First-principles data

We ran r2SCAN+SOC on the Ca-Hg-Sn compound Ca2HgSn (Fm-3m) and found that its volume is 27.6 Å³/atom.
When Hf3B2 (P4/mbm) is calculated with HISS, the volume is 14.6 Å³/atom.